DFT results

CCSD(T)//ωB97X-D3(BJ) gives gaseous TaBr (name: tantalum monobromide) (remark: not checked against measurements; a ground state's spin is unsure; not a one-electron transition, so may not be a spectrum's first strong band) an EA_vert of 1.15 eV.

RPBE//rev-vdW-DF2 predicts that the reaction Al(N(CH3)2)Cl* → Al(N(CH3)2)* + Cl* on Al-terminated Al3Ta(110) (remark: the top lies below the separated reactants or products) has an E_TS − E_IS, with the adsorbed reactant as initial state of 0.72 eV.

DFT-PBEsol gives the band of the O-H stretch of OH bonded to Si (one mode per cell) at the reacting site before the step O-H* + HfCl4 → O-HfCl3* + HCl on dehydrated surface of amorphous SiO2 with strained, exposed silicon sites and free OH groups at 1.4 nm⁻² (1.5 nm² cell) (remark: not checked against measurements; one small patch, and a learned potential made the glass; rough, from few k-points) an IR intensity per cell summed over both in-plane directions of 100 km/mol.

ωB97X-D3(BJ) gives gaseous CHF2I⁺ (doublet, cation of: difluoroiodomethane) a H-C-I bond angle of 103 deg.

PBE0-D3(BJ)//ωB97X-D3(BJ) predicts that the electron-impact fragmentation of Ru(OH)3 gas into the positive ion Ru(OH)2⁺ and the negative ion OH⁻ (remark: not checked against measurements; a ground state's spin is unsure) has a thermochemical threshold E_th(0 K) of 10.00 eV.

rev-vdW-DF2//r2SCAN+rVV10 gives the reaction SiH2Cl* + H* → SiH2* + HCl(g) (elimination from an adsorbed fragment; the group's Cl leaves with the other site's H, and its Si atom bonds to that site) at neighbouring atoms of two dimers in one row (Si-SiH2Cl and Si-H) on 2×1-reconstructed Si(001), otherwise H-terminated (2.36 nm² cell) (remark: not checked against measurements) an activation barrier relative to the start of the reaction pathway of 2.66 eV, an E_b,rev referenced to the adsorbed products of 0.91 eV and a max(E_j − E_i) over all states i and later states j of the reaction path, including the desorbed state of 2.66 eV.

RPBE//rev-vdW-DF2 predicts that the reaction IrCl(CO)3(g) → Ir(s) + 3/2 C(s) + 3/2 CO2(g) + 1/2 Cl2(g) (remark: this method missed its lab check, putting depositions too far uphill) has a ΔE_elec of reaction of -0.26 eV, a reaction free energy at 200 °C with each gas at 1 bar of -0.51 eV, a reaction free energy at 300 °C with each gas at 1 bar of -0.56 eV and a reaction free energy at 400 °C with each gas at 1 bar of -0.61 eV.

ωB97M(2)//PBE0-D3(BJ) predicts that the gas-phase reaction Al(N(CH3)2)2(Me-amd) → AlH(N(CH3)2)(Me-amd) + CH3NCH2 (Me-amd: N,N'-dimethylacetamidinate) (remark: not checked against measurements) has an enthalpy of reaction at 298 K of 163.1 kJ/mol.

PBEsol + Boltzmann transport with a constant mean free path predicts that RhGa3 in P42/mnm (r2SCAN structure) (remark: not checked against measurements) has a transverse Lorentz-force magnetoresistance Δρ/ρ (mean over three axes, B × MFP = 100 T nm) of 2.3 %, a transverse Lorentz-force magnetoresistance Δρ/ρ (mean over three axes, B × MFP = 1000 T nm) of 88 %, an orbital Δρ/ρ (B ∥ I, three-axis average, Bℓ = 100 T nm) of 0.94 % and an orbital Δρ/ρ (B ∥ I, three-axis average, Bℓ = 1000 T nm) of 22 %.

rev-vdW-DF2 predicts that CF on clean C54-TiSi2(001) (coverage 0.64 per nm², reacted: split into C (on Si and Ti) and F (on Ti), 1 C-F bond opened) (remark: not checked against measurements; the thin slab distorts; the surface is metastable, as it has a lower form; other products may be lower) has a reaction energy for chemisorption from the gas, with reaction at the surface (negative = exothermic) of -7.55 eV.

r2SCAN-D4//ωB97X-D3(BJ) predicts that the gas-phase ion-pair formation e⁻ + CH2(SiH3)2 → SiH3CHSiH3⁺ (rearranged) + H⁻ + e⁻ (parent molecule: 1,3-disilapropane) (remark: not checked against measurements) has a thermochemical threshold E_th(0 K) of 9.73 eV.

DFT-r2SCAN predicts that MgO in Fm-3m (in shear on (111) along [1-10], other stresses relaxed) has a ΔV/V_0 at shear strain γ = 1.4% of 0.0 %, a ΔV/V_0 at shear strain γ = 3.5% of 0.2 %, a ΔV/V_0 at shear strain γ = 7% of 0.6 %, a ΔV/V_0 at shear strain γ = 10.5% of 1.4 % and a ΔV/V_0 at shear strain γ = 14% of 2.5 %.

DFT-r2SCAN predicts that the (100) 180° domain wall in tetragonal BaTiO3 (at -0.5% biaxial strain across the polar axis) (remark: the same calculation in r2SCAN+rVV10 missed its lab check) has a width 2ξ of the hyperbolic-tangent domain wall profile of 2.2 Å.

r2SCAN+rVV10 predicts that H2S on the bare titanium (0001) surface (coverage 0.84 per nm², intact) (remark: the slab's magnetism is unchecked; the slab's magnetism is probably much exaggerated; at best metastable, as a reacted form is lower in r2SCAN+rVV10; some Bader basins are ill defined) has a Bader charge on the adsorbate (net, positive for electron loss) of -0.53 e.

DFT-r2SCAN gives a peroxide defect formed by hole self-trapping (charge state +2) in amorphous In-Ga-Zn-O (In:Ga:Zn = 1:1:2) (mean over sites at the top of the valence band) (remark: a learned potential made the glass; not checked against measurements, and a related check on crystals missed) a transition level ε(0/2+) measured down from the CBM of 1.63 eV and a transition level ε(0/2+) measured from the VBM of -0.27 eV.

DD-RSH-CAM gives B(Zr) in orthorhombic HfZrO4 in Cmmm, orthorhombic (remark: this method missed its lab check on levels) a 0–0 transition energy for electron capture starting from charge state 0 of 4.56 eV, a Franck-Condon shift d_FC for capture of an electron by a center of charge 0 of 1.86 eV, an average phonon energy for electron capture in charge state 0 of 57 meV, a Huang–Rhys factor S (lower bound, electron capture, q = 0) of 32.8, a classical energy barrier to non-radiative electron capture by the defect in charge state 0 of 0.98 eV and an emission maximum assuming radiative electron capture by a center of charge 0 of 2.70 eV.

r2SCAN+rVV10 gives a free-standing (111) film of 8 cation layers cut from monoclinic (P21/c) HfO2 (with 4 × (O replaced by 2 F) on each face per 49 Å² cell) (remark: not checked against measurements) an average bond length of surface F bonded to 1 cation of 1.89 Å, a mean net atomic charge from Bader analysis for surface fluorine bound to 1 cation of -0.66 e, a mean bond distance from surface F to its 2 nearest-neighbor cations of 2.14 Å, an average q_Bader of surface F bound to 2 cations of -0.74 e, a mean bond distance from surface F to its 3 nearest-neighbor cations of 2.23 Å and an average q_Bader of surface F bound to 3 cations of -0.76 e.

HSE06-D3(BJ)//r2SCAN+rVV10 gives the reaction 2 As (top layer) → As2(g) + a dimer vacancy (desorption of a group V dimer) at the two atoms of one dimer (bare As and bare As) on clean GaAs(001)-β2(2×4), strained by +3.0% in its plane (the dimer is a top one, 2.71 nm² cell) (remark: not checked against measurements; for the first to leave a perfect terrace) an energy change of reaction, final state = separated products of 3.92 eV.

r2SCAN-D4//ωB97X-D3(BJ) gives the gas-phase ligand exchange Ni(CH2CHCH2)Cp + AlCl3 → NiCpCl + Al(CH2CHCH2)Cl2 (remark: not checked against measurements; spin-contaminated) a H(TS) − ΣH(isolated starting reactants) at 298 K for step 1 of 2 on the singlet path of -28.2 kJ/mol.

DFT-r2SCAN gives an O atom (bonded to 2 In and 1 Ga at 1.85 to 2.15 Å) in amorphous InGaZnO_x (In/Ga/Zn molar ratio 2/2/1) (defect-free, quenched sample 6) (remark: such values missed their lab check; a learned potential made the glass) an electric quadrupole coupling constant C_Q of the O-17 nucleus of 2.84 MHz and an electric field gradient asymmetry parameter of 0.81.

ωB97M-V//ωB97X-D3(BJ) predicts that the gas-phase dissociative ionization e⁻ + Co(EtCp)2 → Co(EtCp) + EtCp⁺ + 2 e⁻ (remark: not checked against measurements; a ground state's spin is unsure) has a thermochemical threshold E_th(0 K) of 11.57 eV.

ωB97M-V//ωB97X-D3(BJ) predicts that gaseous SBr (name: sulfur monobromide) has a S(3p) character of the hole left by vertical ionisation of 75 %, a Br(4p) character of the hole left by vertical ionisation of 25 % and an RMS radius of the vertically ionized orbital of 1.6 Å.

r2SCAN+rVV10 gives Er-doped m-ZrO2 (P21/c), 6.25 cat% Er, with 1.56% compensating O vacancies (stress-free, one quasi-random Zr30Er2O63 cell) a mean q_B(Er) of 2.21 e, a mean q_B(Zr) of 2.68 e and a mean q_B(O) of -1.35 e.

rev-vdW-DF2//r2SCAN+rVV10 gives the reaction SiH3CH3(g) → SiH2CH3* + H* (dissociative adsorption; SiH2CH3 goes to the Ge atom and H to the Si atom) at the two atoms of one dimer (bare Si and bare Ge) on clean Si0.75Ge0.25(001)-2×1, strained to the lattice of Si (−1.0%) (2.36 nm² cell) (remark: not checked against measurements; one random arrangement of the alloy) a ΔE_ads before reaction (negative if bound) of -0.57 eV and an E_rxn (product vs. separated reactants) of -1.70 eV.